Computed values

Compound & Symmetry & System & Method & Atomic volume [A^3/atom] \\
\hline
CdMnPI & Cm & +1% biaxial strain in the (001) plane & PBEsol & 24 \\
Ta3VO10 & #6 & - & PBE & 14 \\
ordered Hg0.25Cd0.75S0.5Se0.5 & #156 & under biaxial strain of -1% in the (0001) plane & MACE-MPA-0 (machine-learned potential) & 28 \\
HgCoAs2O7 & C2/c & - & PBE+U & 16 \\